Simulation summary

BaI₆K₂Sn in R3 was studied in rev-vdW-DF2, where its formation energy from the elements equals -1.5 eV per atom.
Within LDA, Co₃S₄V in P4̄3m is found to have a formation energy from the elements of -0.7 eV per atom.
Within r²SCAN, Pb₄SeTe₅Zn₂ in P3m1 (remark: doubtful: this method may have relaxed the cell to another structure than the given one) is found to have a formation energy from the elements of -0.4 eV per atom.
NbTe2IBr in P-1 was studied in r²SCAN+SOC (remark: doubtful: it includes the strain energy of another functional's geometry), where its formation energy from the elements equals -0.7 eV per atom.
CaPRh in I4₁md was studied in r²SCAN+rVV10, where its formation energy from the elements equals -1.1 eV per atom.
MnAuNi in I4mm was studied in r²SCAN (remark: not the ground state), where its formation energy from the elements equals -0.2 eV per atom.
Within LDA, AuNi₂Sr₂ in Immm (remark: doubtful: it includes the strain energy of another functional's geometry) is found to have a formation energy from the elements of -0.2 eV per atom.
ordered HgS₀.₂₅Se₀.₇₅ in Pm was studied in WC (remark: doubtful: it includes the strain energy of another functional's geometry), where its formation energy from the elements equals -0.2 eV per atom.